{"formula": "[CoF6]³⁻(aq)", "case": "octahedrally coordinated, singlet spin state", "xc": "B3LYP-D4/C-PCM with 12 explicit outer waters", "remark": "a species may have a lower form", "mean Co–F bond distance [Å]": 1.871, "total number of HBs donated to the outer solvating waters": 0.00, "total number of HBs accepted from the outer solvating waters": 12}